Computed values

| formula | system | theory | remark | result |
|---|---|---|---|---|
| monoclinic HfO2(010) between W(110) electrodes | Hf atom (bonded to 5 O at 2.02 to 2.50 Å and 1 W at 2.92 Å; 2.5 Å into the monoclinic HfO2(010) from the electrode's outer plane) in a stack | LAK ΔSCF on r2SCAN geometries | atoms' shifts narrowly missed their lab check; one small model of the interface; a final state screened by an electron from the metal, up to 1 eV under the poorly screened one; the oxide's binding energies are probably too high | Hf 4f BE shift vs. HfF4(g) (solid from EF, gas from E_vac) -9.70 eV |
| orthorhombic Hf0.5Zr0.5O2 between TiN(111) electrodes with 5.6 more O per nm² | Hf atom (bonded to 6 O at 2.07 to 2.48 Å and 1 C at 2.12 Å; bonded to the added C; 2.8 Å into the orthorhombic Hf0.5Zr0.5O2 from the electrode's outer plane that the polarization points towards) at C on O's site (1.4 Å outside the electrode's outer plane that the polarization points towards) in a stack | r2SCAN ΔSCF | atoms' shifts narrowly missed their lab check; one small model of the interface; the oxide has a head-to-head domain wall; a final state screened by an electron from the metal, up to 1 eV under the poorly screened one; the oxide's binding energies are probably too high | Hf 4f BE shift vs. HfF4(g) (solid from EF, gas from E_vac) -8.91 eV |
| m-phase HfO2(001) contacted on both sides by TaC(001) | Hf atom (bonded to 6 O at 2.02 to 2.24 Å and 1 C at 2.74 Å; 2.8 Å into the monoclinic HfO2(001) from the electrode's outer plane) in a stack | PBEsol ΔSCF on r2SCAN geometries | atoms' shifts narrowly missed their lab check; one small model of the interface; a final state screened by an electron from the metal, up to 1 eV under the poorly screened one; the oxide's binding energies are probably too high | Hf 4f BE shift vs. HfF4(g) (solid from EF, gas from E_vac) -8.30 eV |
| amorphous HfO2 and amorphous SiO2 between TiN(001) electrodes with 1.7 more O per nm² | Hf atom (bonded to 5 O at 1.97 to 2.27 Å and 1 N at 2.17 Å; 2.2 Å into the amorphous HfO2 from the electrode's outer plane) in a stack | r2SCAN ΔSCF | atoms' shifts narrowly missed their lab check; one small model of the interface; a final state screened by an electron from the metal, up to 1 eV under the poorly screened one; the oxide's binding energies are probably too high | Hf 4f BE shift vs. HfF4(g) (solid from EF, gas from E_vac) -9.01 eV |
| monoclinic HfO2(010) between TiN(001) electrodes with 3.7 more O per nm² | Hf atom (bonded to 6 O at 1.98 to 2.29 Å; bonded to the added O; 3.0 Å into the monoclinic HfO2(010) from the electrode's outer plane) at interstitial O (2.0 Å into the monoclinic HfO2(010) from the electrode's outer plane) in a stack | r2SCAN ΔSCF | atoms' shifts narrowly missed their lab check; one small model of the interface; includes a wider rearrangement of the stack; the oxide's binding energies are probably too high | Hf 4f BE shift vs. HfF4(g) (solid from EF, gas from E_vac) -8.70 eV |
| amorphous HfO2/amorphous SiO2 heterostructure | mean line of the regular Hf atoms inside the amorphous HfO2 in a stack | r2SCAN ΔSCF on HSE06 geometries | one small model of the interface | Hf 4f binding-energy shift from gaseous HfF4, with the solid referenced to the VBM of amorphous HfO2 and the gas to the vacuum level -10.71 eV |
| W(001)/orthorhombic Hf0.5Zr0.5O2/W(001) stack | Hf atom (bonded to 4 O at 2.08 to 2.24 Å and 1 W at 2.80 Å; 2.5 Å into the orthorhombic Hf0.5Zr0.5O2 from the electrode's outer plane that the polarization points towards) in a stack | r2SCAN ΔSCF | atoms' shifts narrowly missed their lab check; one small model of the interface; a final state screened by an electron from the metal, up to 1 eV under the poorly screened one; the oxide's binding energies are probably too high | Hf 4f BE shift vs. HfF4(g) (solid from EF, gas from E_vac) -9.47 eV |
| amorphous HfO2 between Pt(111) electrodes | Hf atom (bonded to 4 O at 1.94 to 2.14 Å and 1 Pt at 2.63 Å; 2.3 Å into the amorphous HfO2 from the electrode's outer plane) in a stack | LAK ΔSCF on r2SCAN geometries | atoms' shifts narrowly missed their lab check; one small model of the interface; the stack has a lower, rebuilt form; the oxide's binding energies are probably too high | Hf 4f BE shift vs. HfF4(g) (solid from EF, gas from E_vac) -9.78 eV |
| HfO2-covered GaAs(110) | mean line of the regular Hf atoms inside the amorphous HfO2 in a stack | r2SCAN ΔSCF on HSE06 geometries | one small model of the interface | offset of the GaAs-VBM-referenced Hf 4f binding energy from the vacuum-referenced value for HfF4 vapor -8.16 eV |
| monoclinic HfO2(010) between Mo(110) electrodes | Hf atom (bonded to 6 O at 2.03 to 2.33 Å; 2.9 Å into the monoclinic HfO2(010) from the electrode's outer plane) in a stack | r2SCAN ΔSCF | atoms' shifts narrowly missed their lab check; one small model of the interface; a final state screened by an electron from the metal, up to 1 eV under the poorly screened one; the oxide's binding energies are probably too high | Hf 4f BE shift vs. HfF4(g) (solid from EF, gas from E_vac) -9.02 eV |
| amorphous HfO2 between TaN(001) electrodes | Hf atom (bonded to 7 O at 1.98 to 2.62 Å; 3.5 Å into the amorphous HfO2 from the electrode's outer plane) in a stack | PBEsol ΔSCF on r2SCAN geometries | atoms' shifts narrowly missed their lab check; one small model of the interface; a final state screened by an electron from the metal, up to 1 eV under the poorly screened one; the oxide's binding energies are probably too high | Hf 4f BE shift vs. HfF4(g) (solid from EF, gas from E_vac) -7.97 eV |